Calculated properties

Q: What does WC give for Al3RuFe2 (P4/mmm)?
A: The net spin moment is 0.3 μ_B/atom.

Task: estimate the MACE-MPA-0 (machine-learned potential) result for SnAl2Ag3Sr6 (C2).
Answer: shear sound speed (polycrystalline) 1.641 km/s and Debye temperature ΘD from the average sound velocity 169.2 K